1. LaAcCoAlO6(311) (F-43m), non-spin-polarized: r2SCAN meta-GGA surface energy 1.90 J/m^2
2. Li2Te2O5 (P21/c), (100) surface: r2SCAN meta-GGA surface energy 0.08 J/m^2
3. Hf5Ge4(010) (Pnma): r2SCAN meta-GGA surface energy 1.56 J/m^2
4. LaTeF (P63/mmc), (21-30) surface: r²SCAN+rVV10 surface energy 0.77 J/m^2
5. CuAl3PN5(10-3) (P21): r2SCAN meta-GGA surface energy 1.96 J/m^2
6. Ti2Ni5Pd(0001) (P3m1), non-spin-polarized: r2SCAN meta-GGA surface energy 1.56 J/m^2
7. ZrGe8Si3Se24(10-1) (P1): r²SCAN+rVV10 surface energy 0.55 J/m^2
8. Sc2GaAs (Cmcm), (111) surface: r2SCAN meta-GGA surface energy 0.99 J/m^2
9. TiGeSi(101) (Fdd2): r2SCAN meta-GGA surface energy 1.74 J/m^2
10. AcCu3(010) (Immm): r²SCAN+rVV10 surface energy 1.04 J/m^2
11. Ca7Mn8Si17O48 (P1), (010) surface: r²SCAN+U surface energy 0.97 J/m^2
12. CaCu3Co4O12(301) (Im-3): r2SCAN meta-GGA surface energy 1.41 J/m^2
13. MgPd2Ga(111) (Fm-3m): r2SCAN meta-GGA surface energy 1.35 J/m^2
14. VPt2N(0001) (R3m): r2SCAN meta-GGA surface energy 0.77 J/m^2
15. AgBi2TaTe2O10 (P-1), (010) surface: r2SCAN meta-GGA surface energy 0.42 J/m^2
16. Ag2BiIF4(210) (P4/mmm): r2SCAN meta-GGA surface energy 0.32 J/m^2
17. ScTi8O6 (P2/m), (001) surface: r2SCAN meta-GGA surface energy 1.64 J/m^2
18. Zn3In3As4Te2(201) (P-4m2): r²SCAN+rVV10 surface energy 0.66 J/m^2
19. K19BaO(CN2)8F3(40-1) (Cm): r²SCAN+rVV10 surface energy 0.35 J/m^2
20. La15MoO16Se4S8(001) (Pmm2): r2SCAN meta-GGA (remark: may be polar) surface energy 0.88 J/m^2
21. PtRuP8F24 (C2), (201) surface: r²SCAN+rVV10 (remark: perhaps lowered by a distortion) surface energy 0.10 J/m^2
22. LiPtSb2 (P-3m1), (10-12) surface: r2SCAN meta-GGA surface energy 0.64 J/m^2
23. Ta4W4CuCd (C2/m), (001) surface: r2SCAN meta-GGA surface energy 0.62 J/m^2
24. Ti3Cu16O(0001) (P-3): r2SCAN meta-GGA surface energy 1.50 J/m^2
25. Pd4PtIn2Al(100) (Pbam): r²SCAN+rVV10 surface energy 1.57 J/m^2
26. Ta35WN18(1-10) (P1): r2SCAN meta-GGA surface energy 2.87 J/m^2
27. ordered Mg0.5Zn0.5SiO3(0001) (R3): r2SCAN meta-GGA surface energy 1.04 J/m^2
28. BaCrO4 (I41/a), (123) surface, no spin: r2SCAN meta-GGA surface energy 0.44 J/m^2
29. BaCa7Mn15BeP16(10-1) (Cm): r2SCAN meta-GGA (remark: may be polar) surface energy 1.08 J/m^2
30. ordered Ga0.5Al0.5Sb(211) (I-42d): r²SCAN+rVV10 surface energy 0.79 J/m^2
31. Dy10TiSi9O34(001) (Cm): r2SCAN meta-GGA surface energy 1.38 J/m^2
32. Hf2BP(10-10) (P63/mmc): r2SCAN meta-GGA surface energy 1.89 J/m^2